{"compound": "amorphous phase of InGaZnO₄ (3 K/ps quench)", "system": "In atom (with a share of the trapped electrons; neighbours O at 2.09, 2.18, 2.24 and 2.26 Å; nearest metal Zn at 2.82 Å; 4.88 Å from the defect) at interstitial H (charge -1; as a hydroxyl; nearest metals Ga at 2.4 Å, Ga at 2.5 Å, Zn at 2.5 Å, Ga at 2.8 Å and In at 2.8 Å)", "method": "r²SCAN ΔSCF", "remark": "not checked against measurements; a learned potential made the glass; the structure isn't a minimum in HSE06; metals trap two of the electrons, and in HSE06 such forms are almost never as stable as charge +1; includes a lasting rearrangement of the glass; without the cell's charged background, about 0.2 eV higher per unit of positive charge", "ΔBE(In 3d) relative to the In mean in the defect-free film [eV]": -0.07}